Crystal  System  Theory  Remark  Desorption energy of the product molecule [eV]
amorphous Ta2O5 with 4.7 OH per nm²  etch step *Ta + *OH + HCl(g) → *Ta-Cl + H2O(g) (HCl turning OH into H2O), 1.27 nm² cell  rev-vdW-DF2//r2SCAN+rVV10  not checked against measurements; a better way to the gas may need less; one patch of a glass that a learned potential made; the surface is metastable, as it has a lower form  1.19